DFT results

* Cr3Tc2C4 (P63/mmc), (10-10) surface, no spin: DFT-r2SCAN work function 4.9 eV
* HfZrCu (101) surface (C2/m): DFT-r2SCAN work function 4.0 eV